Within DFT-PBEsol, SnAl₂SrBa₂O₉ [P-3m1, trigonal] (+1.5% biaxial strain in the (0001) plane) (remark: doubtful: the average over energy may be far from the value at the Fermi level itself, and can even change the other way) is found to have a density of states within about 0.4 eV of the Fermi level of 0.691 states/eV per atom.
MoNbS₄ [R3m, rhombohedral] (at 1.5 GPa) was studied in LAK, where its calculated band gap equals 0.00 eV.